{"compound": "In", "system": "(111)-cut slab, about 8 Å thick, with Nb for the outermost In", "method": "r2SCAN", "remark": "doubtful", "near-Fermi-level density of states (DOS, window half-width ≈ 0.2 eV) [states/eV per atom]": 1.301}